Computed values

YB6 (yttrium hexaboride) in Pm-3m, (110) face, 5.8 Å film / DFT-LDA / mean density of states in a window of roughly ±0.2 eV centred on EF: 0.372 states/eV per atom
Rh-Pt compound RhPt in I41/amd, (110) face, 6.8 Å film / rev-vdW-DF2 / mean density of states in a window of roughly ±0.2 eV centred on EF: 1.760 states/eV per atom
Pd-Cu-Sn compound PdCu2Sn4 in R-3m, (10-11) face, 11.0 Å film / rMS-RPBEl / mean density of states in a window of roughly ±0.2 eV centred on EF: 0.404 states/eV per atom
CaInN, (100) film, about 11 Å thick (on the ordered crystal's own axes), with Hg for the outermost In / r²SCAN / mean density of states in a window of roughly ±0.2 eV centred on EF: 0.426 states/eV per atom
La-Pt-Cu-Ga compound LaPt4CuGa2 in R-3m, (11-20) face, 6.4 Å film / r²SCAN / mean density of states in a window of roughly ±0.2 eV centred on EF: 0.503 states/eV per atom
Sc3Ru2Cu in P4/mmm / r²SCAN / mean density of states in a window of roughly ±0.2 eV centred on EF: 0.562 states/eV per atom
Hf-Ir compound HfIr8 in I4/mmm, (110) face, 11.6 Å film / r2SCAN+SOC / mean density of states in a window of roughly ±0.2 eV centred on EF: 1.195 states/eV per atom
YRhPO in P4/nmm, (100) surface, 7.8 Å film / MS-B86bl / mean density of states in a window of roughly ±0.2 eV centred on EF: 0.201 states/eV per atom
AsBiHf4P2 in P-6m2, (11-20) face, 9.3 Å film / DFT-LDA / mean density of states in a window of roughly ±0.2 eV centred on EF: 0.422 states/eV per atom
La-Ir-Pd compound La2IrPd in Fm-3m / r²SCAN / mean density of states in a window of roughly ±0.2 eV centred on EF: 0.575 states/eV per atom / Fermi velocity averaged over the Fermi surface: 5.806 10⁵ m/s
Sr-Pd-Zn-Sn compound SrPdZnSn2 in P4/nmm, (100) face, 4.5 Å film / r2SCAN+D3(BJ) / mean density of states in a window of roughly ±0.2 eV centred on EF: 0.501 states/eV per atom
Y-Ni-Cu-Ga compound YNi2CuGa4 in R-3m, (11-20) face, 8.1 Å film / HSE (remark: doubtful) / mean density of states in a window of roughly ±0.2 eV centred on EF: 0.291 states/eV per atom
MoPd2 in R-3m, (0001) surface, 20.2 Å film / r²SCAN / mean density of states in a window of roughly ±0.2 eV centred on EF: 0.998 states/eV per atom
V3Ru in Fm-3m, (110) surface, 10.4 Å film / r2SCAN+SOC / mean density of states in a window of roughly ±0.2 eV centred on EF: 0.926 states/eV per atom
Co-Pt compound CoPt8 in I4/mmm / r²SCAN / mean density of states in a window of roughly ±0.2 eV centred on EF: 1.036 states/eV per atom / spin polarisation of the electronic states near the Fermi level: -16.95 % / G_VRH: 86.05 GPa / aggregate Young's modulus Y (VRH): 232.4 GPa / elastic modulus C11: 384.0 GPa / elastic modulus C12: 173.2 GPa
yttrium copper silicide YCu2Si2, (100) surface slab, about 8 Å thick, with Au for the outermost Cu / r²SCAN / mean density of states in a window of roughly ±0.2 eV centred on EF: 0.421 states/eV per atom